Calculated properties

LiMgPdSn-type TiFeCoSn / PBEsol / net magnetic moment μ: 0.3 μ_B/atom
ScCoRhSn (Pmmm) / LDA / net magnetic moment μ: 0.2 μ_B/atom
Ru3Co3CuNi (Pmm2) / r2SCAN / net magnetic moment μ: 1.0 μ_B/atom
CaMnOS (Cmc21) / LDA (remark: not the ground state) / net magnetic moment μ: 1.2 μ_B/atom
CoPt3Ni3, (010) slab, roughly 7 angstroms thick, using the ordered phase's crystallographic axes / PBEsol / net magnetic moment μ: 0.7 μ_B/atom
PtNi3 (R-3m) / BEEF-vdW / net magnetic moment μ: 0.6 μ_B/atom [experimental value: Ni0.75Pt0.25 (alloy): saturation moment per atom 0.44 μB]
Mn2GeBr6 (C2/m), 2D form, layer count 2 / LDA+U / net magnetic moment μ: 1.1 μ_B/atom
Na3CrO4, (100) film, about 10 Å thick (on the ordered crystal's own axes), with Se for the outermost O / PBEsol / net magnetic moment μ: 0.1 μ_B/atom
YFe2BSi (I4mm) / PBEsol (remark: doubtful: it relaxed to a cell whose proportions differ from the given one's by over 8%) / net magnetic moment μ: 0.3 μ_B/atom
(100) PuCu2Si2 surface (I4/mmm), 5.9 Å thin film / PBEsol (remark: not the ground state) / net magnetic moment μ: 1.1 μ_B/atom
(100) ZrCo2As2 surface (P4/nmm), 7.9 Å thin film / r2SCAN / net magnetic moment μ: 0.3 μ_B/atom
(101) LaCr2P2 surface (I4/mmm), 7.1 Å thin film / HSE03 / net magnetic moment μ: 1.3 μ_B/atom
(101) ScCr2Ga4 surface (I4/mmm), 11.8 Å thin film / r2SCAN+rVV10 (remark: doubtful: the cells may be in different spin or electronic states, so their differences needn't come from the stated change) / net magnetic moment μ: 0.9 μ_B/atom
(11-20) PtNiF2 surface (R-3m), 8.4 Å thin film / PBEsol / net magnetic moment μ: 0.6 μ_B/atom
Tl2VCl6 (Fm-3m) / SCAN+rVV10 / net magnetic moment μ: 0.1 μ_B/atom
(100) Sr2Cu2CoO2Se2 surface (I4/mmm), 5.8 Å thin film / r2SCAN / net magnetic moment μ: 0.3 μ_B/atom